MnTa$_{4}$S$_{8}$(0001) in P6$_{3}$/mmc, terminated by a half layer of Mn, with 4 S beneath by r2SCAN => magnetic moment within the atomic spheres of the uppermost Mn atoms 3.99 Bohr magnetons
MnFeSi$_{2}$O$_{6}$(110) in C2/c, O-terminated, with Mn beneath by r²SCAN+U => magnetic moment within the atomic spheres of the uppermost Mn atoms 4.02 Bohr magnetons, magnetic moment within the atomic spheres of the uppermost Fe atoms 3.38 Bohr magnetons
Sr$_6$YMnB$_6$O$_{18}$ (3-10) surface in P-1, triclinic, top layer 2 O, then O by r²SCAN+U => magnetic moment within the atomic spheres of the uppermost Mn atoms 3.29 Bohr magnetons
Cr$_{3}$Al$_{4}$(101) in I4/mmm, Al-terminated, with Cr and Al beneath by r2SCAN => magnetic moment within the atomic spheres of the uppermost Cr atoms 3.49 Bohr magnetons
LaFe$_{2}$Al$_{8}$(110) in Pbam, terminated by a half layer of Al, with Al beneath by r2SCAN => magnetic moment within the atomic spheres of the uppermost Fe atoms 2.23 Bohr magnetons
Sr2CoWO6 in P21/c, (001) surface, ending in half a plane of Sr over O by r²SCAN+U => magnetic moment within the atomic spheres of the uppermost Co atoms 2.53 Bohr magnetons
CrVO4-type FeVO$_{4}$(010), terminated by a half layer of Fe, with 2 O beneath by r²SCAN+U => magnetic moment within the atomic spheres of the uppermost Fe atoms 3.69 Bohr magnetons
Co$_{2}$Ni$_{7}$(10$\bar{1}$1) in P$\bar{3}$1m, CoNi$_{2}$-terminated, with 3 Ni beneath by r2SCAN => magnetic moment within the atomic spheres of the uppermost Ni atoms 0.88 Bohr magnetons, magnetic moment within the atomic spheres of the uppermost Co atoms 2.15 Bohr magnetons
VAu2 in Immm, (001) surface, ending in Au over V by r2SCAN => magnetic moment within the atomic spheres of the uppermost V atoms 2.42 Bohr magnetons
Ni$_{3}$S$_{4}$(110) in Fd$\bar{3}$m, terminated by a half layer of S, with a half layer of Ni, a half layer of S and Ni$_{2}$S$_{2}$ beneath by r2SCAN => magnetic moment within the atomic spheres of the uppermost Ni atoms 0.41 Bohr magnetons
Ba3Er2Cu2PtO10 in C2/m, (100) surface, ending in ErO2 over O by r2SCAN (remark: 4f moments left out) => magnetic moment within the atomic spheres of the uppermost Cu atoms 0.58 Bohr magnetons
Gd$_{6}$IrO$_{12}$(11$\bar{2}$0) in R$\bar{3}$, Gd-terminated, with O beneath by r2SCAN => magnetic moment within the atomic spheres of the uppermost Gd atoms 6.74 Bohr magnetons, magnetic moment within the atomic spheres of the uppermost Ir atoms 1.10 Bohr magnetons
Fe$_{4}$O$_{5}$(130) in Cmcm, terminated by a half layer of FeO, with FeO, O, Fe, O, FeO and FeO beneath by r²SCAN+U => magnetic moment within the atomic spheres of the uppermost Fe atoms 3.27 Bohr magnetons
Cu2MnAl Heusler alloy in Fm-3m, (100) surface, ending in half a plane of Cu over MnAl by r2SCAN => magnetic moment within the atomic spheres of the uppermost Mn atoms 3.88 Bohr magnetons
AgPdF$_{6}$(111) in P$\bar{1}$, terminated by 0.5 F (out of AgPdF$_{2}$), with a half layer of F, a half layer of AgPdF$_{2}$, a half layer of F, 2 F, AgPdF$_{1.5}$ (out of AgPdF$_{2}$) and 2 F beneath by r2SCAN => magnetic moment within the atomic spheres of the uppermost Ag atoms 0.41 Bohr magnetons
C$_{7}$H$_{6}$CuMo$_{2}$N$_{4}$O$_{7}$(102) in P$\bar{1}$, terminated by O (out of OH), with O, O, H (out of OH) and MoC$_{3}$OH$_{3}$ beneath by r²SCAN+rVV10 => magnetic moment within the atomic spheres of the uppermost Cu atoms 0.64 Bohr magnetons
Co$_{2}$GaAl(001) in P4/mmm, terminated by a half layer of GaAl, with 2 Co beneath by r2SCAN => magnetic moment within the atomic spheres of the uppermost Co atoms 1.16 Bohr magnetons
Cd$_{2}$Mn$_{3}$O$_{8}$(100) in C2/m, Cd-terminated, with 4 O beneath by r²SCAN+U => magnetic moment within the atomic spheres of the uppermost Mn atoms 2.61 Bohr magnetons
low-temperature phase MnBi(11$\bar{2}$2), terminated by a half layer of Mn, with Bi beneath by r2SCAN => magnetic moment within the atomic spheres of the uppermost Mn atoms 3.85 Bohr magnetons
AlIrO4 in Cmmm, (110) surface, ending in half a plane of Al over O by r2SCAN => magnetic moment within the atomic spheres of the uppermost Ir atoms 0.68 Bohr magnetons
ScMnRh$_{2}$(001) in P4/mmm, terminated by a half layer of Rh, with ScMn beneath by r2SCAN => magnetic moment within the atomic spheres of the uppermost Rh atoms 0.29 Bohr magnetons, magnetic moment within the atomic spheres of the uppermost Mn atoms 3.90 Bohr magnetons
MnAlCrO$_{4}$ spinel(110) in Imma, terminated by a half layer of Mn, with 2 O beneath by r²SCAN+U => magnetic moment within the atomic spheres of the uppermost Mn atoms 4.04 Bohr magnetons, magnetic moment within the atomic spheres of the uppermost Cr atoms 2.36 Bohr magnetons
Ni3Mo2O8(SeO3) in P-1, (010) surface, ending in Ni3O8 over 2 Mo by r²SCAN+U => magnetic moment within the atomic spheres of the uppermost Ni atoms 1.69 Bohr magnetons
CoIr in I41/amd, (001) surface, ending in CoIr over CoIr by r2SCAN => magnetic moment within the atomic spheres of the uppermost Co atoms 2.13 Bohr magnetons